| crystal | system | theory | remark | solute segregation energy, referenced to a substitutional site in bulk Ru (negative values favour segregation) [eV] |
|---|---|---|---|---|
| Ta at the (21-31) twin boundary in hcp Ru | solute at the most compressed Ru site of the GB, 1 atom per 0.93 nm² | r²SCAN | this method missed its lab check | 0.18 |